F_O in the TiN(001)/a-HfO2/TiN(001) stack, 4.5 Å from the electrode's outer plane at interface 1, in the amorphous HfO2, at a site bonded to 3 Hf, 8.6×10¹³ per cm²
functional: DFT-HSE06
remark: one site in one model
Bader electron transfer from the defect to the electrode: 0.51
shortest interatomic distance from the F atom to a bonded neighbor, Hf: 2.1 angstrom
qB(F), the net Bader charge: -0.80 e

interstitial H in a stack of amorphous HfO2 and amorphous SiO2 between TiN(001) electrodes with 1.7 more O per nm², 10.9 Å from the electrode's outer plane at interface 1 (with the amorphous HfO2) and 1.4 Å from the boundary between the oxides, in the amorphous HfO2, 8.6×10¹³ per cm²
functional: DFT-r2SCAN
remark: one site in one model
Bader electron transfer from the defect to the electrode: -0.51
qB(H), the net Bader charge: -0.55 e
shortest interatomic distance from the H atom to a bonded neighbor, Hf: 2 angstrom

interstitial B in a stack of orthorhombic Hf0.5Zr0.5O2 between TiN(111) electrodes with 5.6 more O per nm², 1.6 Å from the electrode's outer plane at interface 1, 6.3×10¹³ per cm²
functional: DFT-HSE06
remark: one site in one model; the defect moves or rebonds away from this site; run without spin
Bader electron transfer from the defect to the electrode: -0.20
qB(B), the net Bader charge: -1.00 e

Y substituting for Al in a stack of amorphous Al2O3 sandwiched between Mo(110) electrodes, with 6.2 nm⁻² of excess O, 2.4 Å from the electrode's outer plane at interface 1, at a site bonded to 5 O, 8.9×10¹³ per cm²
functional: DFT-HSE06
remark: one site in one model
Bader electron transfer from the defect to the electrode: 0.08
qB(Y), the net Bader charge: 2.15 e

O_i in an m-HfO2(001) stack with TaN(001) electrodes on both sides, 1.9 Å from the electrode's outer plane at interface 1, 7.5×10¹³ per cm²
functional: DFT-HSE06
remark: one site in one model; the defect moves or rebonds away from this site
Bader electron transfer from the defect to the electrode: 0.00
qB(O), the net Bader charge: -1.33 e

interstitial H in a stack of orthorhombic Hf0.5Zr0.5O2 between W(001) electrodes, 1.4 Å from the electrode's outer plane at interface 1, 7.5×10¹³ per cm²
functional: DFT-HSE06
remark: one site in one model
Bader electron transfer from the defect to the electrode: -0.41
qB(H), the net Bader charge: -0.60 e

tungsten-electrode stack, W(110)/a-Al2O3/W(110), with one oxygen vacancy, 1.4 Å from the electrode's outer plane at interface 1, at a site bonded to 1 Al + 3 W, 8.8×10¹³ per cm²
functional: DFT-HSE06
remark: one site in one model; unstable Bader basins
Bader electron transfer from the defect to the electrode: 0.98

V_O in an W(110)/m-HfO2(010)/W(110) stack with 5.6 extra O atoms per nm², 1.8 Å from the electrode's outer plane at interface 1, at a site bonded to 2 Hf + 2 W, 9.4×10¹³ per cm²
functional: LAK
remark: one site in one model
Bader electron transfer from the defect to the electrode: 1.21